First-principles data

## LTO La₂NiO₄, barium incorporated on the lanthanum sublattice, Ba doping level: 25%
vdW-DF2 results
total spin magnetic moment of the cell: 2.944 μB
maximum local spin moment: 1.307 μB

## tetragonal Cs₂CaCl₂I₂ in I4/mmm, tetragonal, sulfur incorporated on the chlorine sublattice, 1/10 substitution
mTASK results
total spin magnetic moment of the cell: 1 μB
maximum local spin moment: 0.535 μB

## tetragonal Rb₂TeCl₆ in I4/m, tetragonal, indium incorporated on the tellurium sublattice, 1/4 substitution
r²SCAN results
remark: doubtful: the moment doesn't fit the electron count, so bands are partly filled on this k-mesh
total spin magnetic moment of the cell: 0.747 μB
maximum local spin moment: 0.046 μB

## LiF2H in R-3m, O substituting for F, 1 in 16
LDA results
total spin magnetic moment of the cell: 1 μB
maximum local spin moment: 0.806 μB

## tetragonal BeCd₄Se₅ in I-4, tetragonal, phosphorus incorporated on the selenium sublattice (next to 4 Cd), 1/15 substitution
r²SCAN results
remark: doubtful: the moment doesn't fit the electron count, so bands are partly filled on this k-mesh
total spin magnetic moment of the cell: 0.778 μB
maximum local spin moment: 0.187 μB

## hexagonal WSi₂ in P6₂22, hexagonal, iron incorporated on the tungsten sublattice, 1/9 substitution
r²SCAN+rVV10 results
total spin magnetic moment of the cell: 2.031 μB
maximum local spin moment: 2.077 μB

## Cd2MnHgTe4 in Pmm2, Bi substituting for Mn, 1 in 4
Hartree-Fock results
total spin magnetic moment of the cell: 4 μB
maximum local spin moment: 4.853 μB

## trigonal GaAl₅P₂As₄ in P3m1, trigonal, neutral aluminum vacancy (site 4 of 5), 48-atom host supercell
v2-sregTM results
remark: doubtful: the moment doesn't fit the electron count, so bands are partly filled on this k-mesh
total spin magnetic moment of the cell: 1.228 μB
maximum local spin moment: 0.249 μB